{"compound": "YNi2InO7", "space_group": "Imma", "system": "(010) surface, no spin", "method": "r2SCAN+U", "γ_surf [J/m^2]": 2.0}
{"compound": "Nb₃C", "space_group": "No. 59", "system": "(110)-oriented surface", "method": "r²SCAN", "γ_surf [J/m^2]": 2.8}
{"compound": "Ca2Mg(CO3)3", "space_group": "P31c", "system": "(0001) surface", "method": "r²SCAN", "γ_surf [J/m^2]": 0.8}
{"compound": "AgInP₄S₆", "space_group": "No. 143", "system": "(0001)-oriented surface", "method": "r²SCAN", "γ_surf [J/m^2]": 0.0}
{"compound": "Cu₄Si", "space_group": "No. 198", "system": "(211)-oriented surface", "method": "r²SCAN", "γ_surf [J/m^2]": 1.6}
{"compound": "ZnIn3N4", "space_group": "P-43m", "system": "(111) surface", "method": "r²SCAN", "γ_surf [J/m^2]": 1.6}
{"compound": "Na3Au5S4", "space_group": "R-3m", "system": "(21-31) surface", "method": "r²SCAN", "remark": "perhaps lowered by a distortion", "γ_surf [J/m^2]": 0.4}
{"compound": "Sr₆Ge₅N₂", "space_group": "No. 59", "system": "(012)-oriented surface", "method": "r2SCAN+rVV10", "γ_surf [J/m^2]": 0.9}
{"compound": "Ni₇VO₈", "space_group": "No. 225", "system": "(100)-oriented surface", "method": "r2SCAN+U", "γ_surf [J/m^2]": 1.1}
{"compound": "KZnAs", "space_group": "P-6m2", "system": "(11-21) surface", "method": "r2SCAN+rVV10", "γ_surf [J/m^2]": 0.6}
{"compound": "Cu4AlSi", "space_group": "P3m1", "system": "(11-20) surface", "method": "r²SCAN", "γ_surf [J/m^2]": 1.0}
{"compound": "Li2La2PdPt3O8", "space_group": "Pmm2", "system": "(211) surface", "method": "r²SCAN", "γ_surf [J/m^2]": 1.1}